DFT-r2SCAN gives Fe replacing Ni (FeNi) (next to 7 Al, 1 Cu and 6 Ni) in Ni6CuAl5 in C2/m, No. 12 (1 out of 12) a cell length a of 7.038 Å, a cell parameter along the b axis of 11.98 Å, a unit-cell edge length c of 3.989 Å, an average bond length at the dopant site (14 nearest neighbors) of 2.624 Å and a ΔV/V (per-atom volumes) of -0.210 %. mBEEF gives CaTlSbCl6 in P312 a hole eff. mass (directional harmonic avg.) of 1.803 m_0. MACE-MPA-0 (machine-learned potential) gives a neutral Sc-site vacancy (VSc) (site 2 of 2) in Sc6Se5S in C2/m, No. 12 (36-atom cell, chemical potentials of the pure elements) a formation enthalpy of 0.75 eV. DFT-r2SCAN predicts that the (100) surface of ZrNbGa in P4/nmm (7.6 Å film) has a mean nearest-neighbour distance of 2.734 Å, a slab thickness between the outermost nuclei of 5.821 Å and a shortest interatomic distance of 2.691 Å. DFT-PBEsol gives a (1 0 0) slab of V2TiMoO8 in Cmm2, No. 35 (9.7 Å thick layer) a density of states within about 0.2 eV of the Fermi energy of 0.400 states/eV per atom, a degree of spin polarisation around E_F of -9.06 % and a maximum spin magnetic moment on a single atom of 1.179 μ_B. TM predicts that a neutral Bi-on-Au antisite defect (BiAu) in PdAuBi6 in R-3, No. 148 (32-atom cell, chemical potentials of the pure elements) (remark: doubtful: it includes the strain energy of another functional's geometry) has a formation enthalpy of 0.35 eV. DFT-PBEsol predicts that Sc2NbB6 in P6/mmm has a density of states within about 0.4 eV of the Fermi energy of 0.178 states/eV per atom, an arithmetic mean of the Voigt and Reuss shear moduli of 243.3 GPa, an aggregate Young's modulus Y (VRH) of 543.6 GPa, a c11 of 594.3 GPa, a c12 of 50.52 GPa and a c13 of 103.0 GPa. r²SCAN+D3(BJ) gives W2TiMoS8 in Pmm2, No. 25 a density of states within about 0.4 eV of the Fermi energy of 0.248 states/eV per atom. DFT-PBEsol predicts that Bi replacing Sb (BiSb) (site 4 of 6) in In5GaSb6 in Cm, No. 8 (1 out of 18) has a substitutional energy of 0.32 eV. DFT-HSE06 predicts that a (1 0 0) slab of Ta3W2Mo in P2/m, No. 10 (11.2 Å thick layer) has a calculated VBM–CBM gap of 0.00 eV. DFT-PBEsol gives a neutral Ga-site vacancy (VGa) in LaZn2GaGe in P4/nmm, No. 129 (40-atom host supercell) a density of states within about 0.4 eV of the Fermi energy of 0.287 states/eV per atom. DFT-PBEsol gives a (1 1 0) slab of TiRhAs in F-43m, No. 216 (10.3 Å thick layer) a surface energy per unit area of 1.94 J/m^2. AM05 predicts that a neutral Ir-site vacancy (VIr) (5-fold site) in Zr2Ir3PtSi4 in P-4m2, No. 115 (40-atom host supercell) has a density of states within about 0.4 eV of the Fermi energy of 0.394 states/eV per atom. DFT-r2SCAN predicts that Cu replacing In (CuIn) (6-fold site) in Pt2In3 in P-3m1, No. 164 (1 out of 18) has a cell length a of 4.540 Å, a unit-cell edge length c of 5.559 Å, an average bond length at the dopant site (6 nearest neighbors) of 2.723 Å and a ΔV/V (per-atom volumes) of -1.365 %. DFT-PBEsol gives a (1 0 0) slab of In4GaNAs4 in I-4, No. 82 (13.6 Å thick layer) an ionization energy of 4.84 eV. DFT-PBEsol predicts that Y4GeBi2Te in P2/m has a density of states within about 0.4 eV of the Fermi energy of 0.236 states/eV per atom.